{"formula": "clean GaAs(001)-c(4×4)β", "case": "reaction AsH2C(CH3)3(g) → AsHC(CH3)3* + H* (dissociative adsorption) at the two atoms of one dimer (bare As and bare As), the dimer is the middle one of its block, 1.28 nm² cell", "xc": "r2SCAN+rVV10", "remark": "other bonds change too", "zero-point energy correction to the reaction energy from the separated reactants to the product [eV]": -0.02}
{"formula": "amorphous SiO2 with 1.4 free OH per nm²", "case": "etch step (*O)2SiF2 + HF(g) + NH3(g) → (*O)SiF3 + *OH + NH3(g) (HF breaking the Si-O back bond, with NH3 as the proton's relay; once the site has reacted with 1 HF), at the Si that starts bonded to F at 1.58, F at 1.58, O at 1.59 and O at 1.60 Å, whose 1.60 Å bond breaks, 1.45 nm² cell", "xc": "r2SCAN+rVV10", "remark": "one patch of a glass that a learned potential made; one site of one small amorphous model; the surface is metastable, as it has a lower form", "ZPE(separated products) − ZPE(separated reactants) [eV]": 0.08}
{"formula": "clean Ge(100)-p(2×2) with buckled dimers", "case": "reaction Si2Cl6 → SiCl3* + SiCl3* (dissociative adsorption; SiCl3 = trichlorosilyl), cell cross-section 1.28 nm² parallel to the surface", "xc": "r2SCAN+rVV10", "zero-point energy correction to the reaction energy from the separated reactants to the product [eV]": 0.03}
{"formula": "2×1-reconstructed Si0.5Ge0.5(100) surface, one F per dimer atom", "case": "etch step (*Si)GeF3 + F(g) → *Si• + GeF4(g) (F• breaking the last Ge-Si back bond, from the Ge side; once the site has reacted with 2 F2), at a site where one Ge atom starts bonded to F at 1.70, F at 1.75, F at 1.75, F at 2.28, Si at 2.37 Å, 1.22 nm² cell", "xc": "r2SCAN+rVV10", "remark": "one random arrangement of the alloy", "ΔE_ZPE for the reaction, from isolated reactants to isolated products [eV]": 0.03}
{"formula": "Si(100)(2×1)-H, one H atop each dimer atom", "case": "etch step (*Si)2(*SiH)SiF + F(g) → (*Si)(*SiH)SiF2 + *Si• (F• breaking the Si-Si back bond), simulation cell with a 1.18 nm² cross-section parallel to the surface", "xc": "r2SCAN+rVV10", "zero-point energy correction to the reaction energy, from separated reactants to product [eV]": 0.06}
{"formula": "InGaZnO4 (amorphous)", "case": "reaction Ga-O + HCl → Ga-Cl + H-O of one molecule with one Ga-O bond, one scissile bond (1.87 Å, chosen for a low TS), attacked Ga center bound to 5 O, leaving-group O to 2 Ga and 1 Zn at 115° and 123° to the scissile bond", "xc": "r2SCAN+rVV10", "remark": "a learned potential made the glass; other bonds change too; the molecule falls apart with no barrier; the attacked bond doesn't fully break; includes a lasting rearrangement of the glass", "zero-point energy correction to the reaction energy (relative to the free gas and the empty glass) [eV]": 0.12}
{"formula": "β-Si3N4(0001) slab whose surface carries 6.0 F atoms and 6.0 NH species per nm²", "case": "ligand transfer F* + Hhfac → hfac* + HF, which hands hfac to a top Si atom (originally bonded to 3 N and 1 F), simulation cell with a 1.50 nm² cross-section parallel to the surface", "xc": "r2SCAN+rVV10", "remark": "the product has a lower form", "ΔE_ZPE for the reaction, from isolated reactants to isolated products [eV]": -0.12}
{"formula": "clean Pt(111)", "case": "reaction SiH3* → SiH2* + H* (further dissociation; following SiH4 → SiH3* + H*; the grafted Si is bonded to one Pt of the surface), cell cross-section 1.07 nm² parallel to the surface", "xc": "r2SCAN+rVV10", "remark": "its electronic state is in doubt", "ZPE correction to the reaction energy [eV]": -0.05}
{"formula": "AlN(0001) partially F-terminated (0.75 F per top Al)", "case": "etch step *AlF2 + *N + HF(g) + HF(g) → *AlF2-F + *N-H + HF(g), where F is shared with Al (HF splitting its H-F bond over AlF2 and N, with a second HF as the proton's relay), computational cell spanning 1.00 nm² in the surface plane", "xc": "r2SCAN+rVV10", "remark": "other bonds change too; the polar slab has an unscreened field", "ZPE(separated products) − ZPE(separated reactants) [eV]": 0.14}
{"formula": "a-SiBCN (8 at.% H, Si28B24N54C8H10 supercell)", "case": "reaction B-C + HBr → B-Br + H-C of one molecule with one B-C bond, local geometry of one 1.72 Å bond selected for an energetically low transition state: target B linked to 1 N and 2 C, outgoing C to 4 B with back bonds at 87°, 109° and 119° to the reacting bond", "xc": "r2SCAN+rVV10", "remark": "the glass is a bond-switching model; this glass's gap and easiest reactions may be those of defects; the molecule splits at another bond first", "zero-point energy correction to the reaction energy (relative to the free gas and the empty glass) [eV]": 0.15}
{"formula": "LiF(100)", "case": "ligand transfer F* + SiCl3(CH3) → Cl* + SiFCl2(CH3), which hands Cl to a top Li atom (originally bonded to 5 F), 1.18 nm² cell", "xc": "r2SCAN+rVV10", "remark": "the product has a lower form", "ΔE_ZPE for the reaction, from isolated reactants to isolated products [eV]": 0.04}
{"formula": "non-crystalline SiOₓ of composition x = 1.5 (Si44O66 cell)", "case": "reaction Si-O + H2 → Si-H + H-O of one molecule with one Si-O bond, one bond chosen as representative, 1.6 Å long, coordination 4 O at the attacked Si and 2 Si at the leaving O, angle at that O 156°", "xc": "r2SCAN+rVV10", "remark": "the glass is a bond-switching model; the attacked bond doesn't fully break", "zero-point energy correction to the reaction energy (relative to the free gas and the empty glass) [eV]": 0.25}
{"formula": "(0001) surface of fluorinated α-Al2O3, 15.3 F atoms/nm²", "case": "ligand transfer F* + Al(C2H5)3 → C2H5* + AlF(C2H5)2, which hands C2H5 to a top Al atom (originally bonded to 3 O and 3 F), simulation cell with a 1.37 nm² cross-section parallel to the surface", "xc": "r2SCAN+rVV10", "remark": "a surface atom is also pulled from its site; the product has a lower form", "ΔE_ZPE for the reaction, from isolated reactants to isolated products [eV]": -0.01}
{"formula": "amorphous SrTiO3", "case": "reaction Sr-O + HCl → Sr-Cl + H-O of one molecule with one Sr-O bond, at one 2.44 Å bond picked for a low product, with the attacked Sr bonded to 7 O, and the leaving O to 1 Ti and 3 Sr at angles of 100°, 105° and 111° to the bond", "xc": "r2SCAN+rVV10", "remark": "a learned potential made the glass; other bonds change too; the molecule splits at another bond first; the attacked bond doesn't fully break", "zero-point energy correction to the reaction energy (relative to the free gas and the empty glass) [eV]": 0.15}
{"formula": "amorphous SnO2", "case": "reaction Sn-O + H2 → Sn-H + H-O of one molecule with one Sn-O bond, at one 2.05 Å bond picked for a low transition state, with the attacked Sn bonded to 5 O, and the leaving O to 3 Sn at angles of 102° and 131° to the bond", "xc": "r2SCAN+rVV10", "remark": "a learned potential made the glass; other bonds change too; reducing the cations instead may be far more favourable; the attacked bond doesn't fully break", "zero-point energy correction to the reaction energy (relative to the free gas and the empty glass) [eV]": 0.16}
{"formula": "amorphous MgSiO3", "case": "reaction Si-O + H2 → Si-H + H-O of one molecule with one Si-O bond, at one 1.63 Å bond picked as typical, with the attacked Si bonded to 4 O, and the leaving O to 1 Si and 2 Mg at angles of 117° and 125° to the bond", "xc": "r2SCAN+rVV10", "remark": "a learned potential made the glass; other bonds change too", "zero-point energy correction to the reaction energy (relative to the free gas and the empty glass) [eV]": 0.24}